Computed values

We ran PBEsol on a (1 1 1)-oriented surface of L12 PuPd3 (space group No. 221) (t_film = 4.7 Å) and found that its D(E) averaged from about 0.2 eV below to about 0.2 eV above EF is 6.438 states/eV per atom.

When the (11-20) surface of Pt2Ga2Al (space group P-3m1) (12.7 Å film) is calculated with rev-vdW-DF2, the D(E) averaged from about 0.2 eV below to about 0.2 eV above EF is 0.308 states/eV per atom.

When a (11-20)-oriented surface of ordered ZnS0.5Te0.5 (space group No. 160) (t_film = 8.1 Å) is calculated with r2SCAN, the EA is 3.41 eV.

We ran LDA on a (1 0 0)-oriented surface of SrTcO3 (space group No. 12) (t_film = 12.2 Å) (remark: doubtful: it includes the strain energy of another functional's geometry) and found that its surface energy per unit area is 0.63 J m⁻².